First-principles data

1. tetragonal Ga4 Pt3 Ru1 Y2 (space group P-4m2, tetragonal): DFT (r2SCAN) energy of formation -0.94 eV/atom
2. HoMn2Ge2 (space group I4/mmm): DFT (r2SCAN) shear modulus 50.4 GPa, Young's modulus 127 GPa, Poisson ratio 0.26, density 7.81 g/cm³, hydrostatic bulk modulus 86.7 GPa, universal anisotropy index 0.00